## diffusion of Pd along the boundary of a Σ7 (321)[-111] symmetric tilt bicrystal of fcc Au
RPBE results
remark: the same calculation in r2SCAN missed its lab check
relative energy of substitutional Pd, referenced to the most stable Pd state there: 0.00 eV
excess energy of the Pd_Au–V_Au defect complex over the most favorable Pd state there: 0.25 eV
relative stability of the Pd interstitial/interstitialcy (energy above the lowest-energy Pd state there): 0.51 eV